Computed values

initially bare Al(111), then modified (added O: 14.5 per nm²), recoil ejection of O from the surface, kick along the outward normal to the O atom, which has 3 O-Al bonds to the surface and is outermost, 0.83 nm² cell at 0 K, one trajectory after a recoil of 11.43 eV by r²SCAN molecular dynamics -> highest force resisting the escape of O from the surface 6.52 eV/Å, height gained by the oxygen atom at the force maximum 0.89 angstrom, θ_exit (from the surface normal, as the O comes clear) 1 degrees, lateral kinetic energy of the O atom as it clears the surface 0.00 eV, E_kin of the slab at the instant the ejected O clears the surface 0.88 eV, largest substrate-atom displacement u_max at the instant the emitted O gets clear 0.56 angstrom